Computed values

Within r2SCAN with a full core hole, an O atom (neighbours In at 2.00 Å (which has 5 O), In at 2.02 Å (5 O), In at 2.07 Å (6 O)) in a-InGaZnO (In:Ga:Zn = 3:1:1) (defect-free, quenched sample 7, 1 eV broadening, energy scale calibrated to ZnO's measured peak) (remark: not checked against measurements; a learned potential made the glass) is found to have a peak cross-section of the O K-edge absorption (1st of 2 peaks) of 0.83 Mb and a peak cross-section of the O K-edge absorption (2nd of 2 peaks) of 0.93 Mb. Within r2SCAN with half a core hole, an O atom (neighbours Ga at 1.82 Å (which has 4 O), Ga at 1.83 Å (4 O), In at 2.32 Å (6 O)) in a-InGaZnO (In:Ga:Zn = 2:3:1) (defect-free, quenched sample 5, 1 eV broadening, energy scale calibrated to ZnO's measured peak) (remark: not checked against measurements; a learned potential made the glass) is found to have a peak cross-section of the O K-edge absorption (1st of 3 peaks) of 1.02 Mb, a peak cross-section of the O K-edge absorption (2nd of 3 peaks) of 1.03 Mb and a peak cross-section of the O K-edge absorption (3rd of 3 peaks) of 1.26 Mb. An O atom (neighbours Zn at 1.96 Å (which has 4 O), Zn at 1.96 Å (4 O), Zn at 2.00 Å (4 O), Zn at 2.08 Å (5 O)) in amorphous indium-zinc oxide (1:5 In:Zn) (defect-free, quenched sample 5, 1 eV broadening, energy scale calibrated to ZnO's measured peak) was studied in r2SCAN with a full core hole (remark: not checked against measurements; a learned potential made the glass), where its peak cross-section of the O K-edge absorption (1st of 2 peaks) equals 1.26 Mb and its peak cross-section of the O K-edge absorption (2nd of 2 peaks) equals 0.49 Mb. Within r2SCAN with a full core hole, an O atom (neighbours Ga at 1.75 Å (which has 3 O), Zn at 1.89 Å (4 O), Zn at 1.91 Å (4 O); 3.47 Å from the defect) at an O vacancy (charge +2; the missing O was bonded to 2 Ga and 1 Zn; nearest metals Zn at 2.0 Å, Ga at 2.2 Å, Ga at 2.9 Å, Zn at 3.3 Å and Ga at 3.5 Å) in amorphous gallium-zinc oxide (1:1 Ga:Zn) (1 eV broadening, energy scale calibrated to ZnO's measured peak) (remark: not checked against measurements; a learned potential made the glass) is found to have a peak cross-section of the O K-edge absorption (1st of 4 peaks) of 0.39 Mb, a peak cross-section of the O K-edge absorption (2nd of 4 peaks) of 1.25 Mb, a peak cross-section of the O K-edge absorption (3rd of 4 peaks) of 0.87 Mb and a peak cross-section of the O K-edge absorption (4th of 4 peaks) of 0.52 Mb. Within r2SCAN with half a core hole, an O atom (neighbours In at 2.12 Å (which has 6 O), In at 2.18 Å (6 O), In at 2.20 Å (6 O), In at 2.30 Å (6 O)) in a-InGaZnO (In:Ga:Zn = 10:1:1) (defect-free, quenched sample 7, 1 eV broadening, energy scale calibrated to ZnO's measured peak) (remark: not checked against measurements; a learned potential made the glass) is found to have a peak cross-section of the O K-edge absorption (1st of 2 peaks) of 1.32 Mb and a peak cross-section of the O K-edge absorption (2nd of 2 peaks) of 1.10 Mb. An O atom (of a hydroxyl; neighbours Ga at 1.92 Å (which has 5 O), Zn at 2.09 Å (4 O), Zn at 2.13 Å (4 O); H at 0.979 Å; 0.98 Å from the defect) at interstitial H (charge +1; as a hydroxyl; nearest metals Zn at 2.4 Å, Zn at 2.4 Å, Zn at 2.4 Å, Ga at 2.4 Å and In at 2.7 Å) in amorphous InGaZnO4 of low density (5.53 g/cm³) (1 eV broadening, energy scale calibrated to ZnO's measured peak) was studied in r2SCAN with a full core hole (remark: not checked against measurements; a learned potential made the glass), where its peak cross-section of the O K-edge absorption (1st of 2 peaks) equals 1.54 Mb and its peak cross-section of the O K-edge absorption (2nd of 2 peaks) equals 1.43 Mb. Within r2SCAN with half a core hole, an O atom (neighbours Ga at 1.84 Å (which has 4 O), In at 2.19 Å (5 O), In at 2.44 Å (5 O), In at 2.44 Å (6 O); 2.33 Å from the defect) at an O vacancy (charge 0; the missing O was bonded to 2 In and 2 Ga; nearest metals Ga at 1.6 Å, In at 2.1 Å, Ga at 2.2 Å, In at 2.4 Å and Ga at 3.4 Å) in amorphous indium-gallium oxide (2:1 In:Ga) (1 eV broadening, energy scale calibrated to ZnO's measured peak) (remark: not checked against measurements; a learned potential made the glass; the structure isn't a minimum in HSE06) is found to have a peak cross-section of the O K-edge absorption (1st of 3 peaks) of 1.00 Mb, a peak cross-section of the O K-edge absorption (2nd of 3 peaks) of 1.03 Mb and a peak cross-section of the O K-edge absorption (3rd of 3 peaks) of 0.46 Mb. Within LAK with a full core hole on r2SCAN geometries, an O atom (neighbours Ga at 1.84 Å (which has 5 O), Ga at 1.86 Å (4 O), In at 2.15 Å (5 O)) in amorphous In-Ga-Zn oxide (In:Ga:Zn = 1:2:1) (defect-free, quenched sample 6, 1 eV broadening, energy scale calibrated to ZnO's measured peak) (remark: not checked against measurements; a learned potential made the glass) is found to have a peak cross-section of the O K-edge absorption (1st of 3 peaks) of 0.88 Mb, a peak cross-section of the O K-edge absorption (2nd of 3 peaks) of 1.10 Mb and a peak cross-section of the O K-edge absorption (3rd of 3 peaks) of 0.32 Mb. Within r2SCAN with half a core hole, an O atom (neighbours Ga at 1.84 Å (which has 4 O), In at 2.01 Å (4 O), In at 2.31 Å (6 O)) in a-InGaZnO (In:Ga:Zn = 2:1:3) (defect-free, quenched sample 6, 1 eV broadening, energy scale calibrated to ZnO's measured peak) (remark: not checked against measurements; a learned potential made the glass) is found to have a peak cross-section of the O K-edge absorption (1st of 3 peaks) of 1.01 Mb, a peak cross-section of the O K-edge absorption (2nd of 3 peaks) of 0.84 Mb and a peak cross-section of the O K-edge absorption (3rd of 3 peaks) of 0.58 Mb. An O atom (neighbours Ga at 1.80 Å (which has 4 O), Ga at 1.86 Å (4 O), Zn at 2.05 Å (5 O); 3.01 Å from the defect) at an O vacancy (charge 0; the missing O was bonded to 1 In and 2 Ga; nearest metals Ga at 1.8 Å, In at 1.8 Å, Ga at 2.8 Å, Ga at 3.3 Å and Zn at 3.3 Å) in a-InGaZnO (In:Ga:Zn = 1:3:2) (1 eV broadening, energy scale calibrated to ZnO's measured peak) was studied in r2SCAN with half a core hole (remark: not checked against measurements; a learned potential made the glass), where its peak cross-section of the O K-edge absorption (1st of 4 peaks) equals 1.01 Mb, its peak cross-section of the O K-edge absorption (2nd of 4 peaks) equals 0.74 Mb, its peak cross-section of the O K-edge absorption (3rd of 4 peaks) equals 0.99 Mb and its peak cross-section of the O K-edge absorption (4th of 4 peaks) equals 0.57 Mb. Within r2SCAN with a full core hole, an O atom (of a hydroxyl; neighbours Zn at 2.06 Å (which has 4 O), Zn at 2.07 Å (4 O), In at 2.18 Å (6 O); H at 0.979 Å; 0.98 Å from the defect) at interstitial H (charge +1; as a hydroxyl; nearest metals Zn at 2.3 Å, Zn at 2.5 Å, Zn at 2.5 Å, Zn at 2.5 Å and In at 2.6 Å) in amorphous indium-zinc oxide (1:3 In:Zn) (1 eV broadening, energy scale calibrated to ZnO's measured peak) (remark: not checked against measurements; a learned potential made the glass) is found to have a peak cross-section of the O K-edge absorption (1st of 2 peaks) of 0.96 Mb and a peak cross-section of the O K-edge absorption (2nd of 2 peaks) of 1.32 Mb. An O atom (neighbours Ga at 1.87 Å (which has 4 O), Zn at 1.94 Å (4 O), Zn at 2.02 Å (4 O), Zn at 2.06 Å (4 O)) in amorphous gallium-zinc oxide (1:2 Ga:Zn) (defect-free, quenched sample 6, 1 eV broadening, energy scale calibrated to ZnO's measured peak) was studied in LAK with a full core hole on r2SCAN geometries (remark: not checked against measurements; a learned potential made the glass), where its peak cross-section of the O K-edge absorption (1st of 2 peaks) equals 1.20 Mb and its peak cross-section of the O K-edge absorption (2nd of 2 peaks) equals 1.06 Mb.